aqueous cleavage of the B-N bond of B(OH)2-NHBH2 (a cluster model of boron nitride) by water, associative mechanism, in pure water, 3 extra water molecules treated explicitly; DLPNO-CCSD(T)/CBS//B3LYP-D4 plus ωB97M-V/SMD solvation (remark: this method missed its lab check; a lower path may exist); Gibbs energy of activation at 25 °C taken as the largest increase from the reactants or any preceding minimum 113.5 kJ/mol; lg(k/s⁻¹) per bond from Eyring theory in pure H2O at 25 °C -7.1
the aqueous cleavage of the Si-C bond of Si(OH)3-CH3 (a cluster model of a low-k organosilicate) by OH⁻ with N(CH3)4⁺, 3 further explicit waters, etchant at 1 mol/L, its parts already together, associative path; ωB97M-V/SMD//B3LYP-D4 (remark: this method missed its lab check; B3LYP-D4 and ωB97M-V disagree, so the saddle may be misplaced); Gibbs energy of activation at 25 °C taken as the largest increase from the reactants or any preceding minimum 125.2 kJ/mol; log10 of the pseudo-first-order Eyring rate constant per bond in s⁻¹ at 25 °C and 1 mol/L preassociated etchant -9.1
aqueous cleavage of the Si-N bond of SiF3-NHSiH3 (a cluster model of silicon nitride) by water (helped by acetic acid), explicit solvation by 3 further H2O, 1 mol dm⁻³ etchant, associative mechanism as an alternative to the lowest route found; ωB97M-V/SMD//B3LYP-D4 (remark: this method missed its lab check; rough, as a constrained structure stands in for a saddle; ωB97M-V's Si-N barriers are far below those from measured etch rates); Gibbs energy of activation at 25 °C taken as the largest increase from the reactants or any preceding minimum 24.9 kJ/mol
Si–H oxidation in Si(SiH$_{3}$)$_{2}$(OH)–H (Si model cluster) by HO$_{2}$⁻(aq), 3 extra explicit H2O, [etchant] = 1 M, multistep oxidation pathway; DLPNO-CCSD(T)/CBS//B3LYP-D4 plus ωB97M-V/SMD solvation (remark: this method missed its lab check); Gibbs energy of activation at 25 °C taken as the largest increase from the reactants or any preceding minimum 52.2 kJ/mol; log10 of the per-bond transition state theory rate in s⁻¹ at 25 °C in 1 M etchant 3.7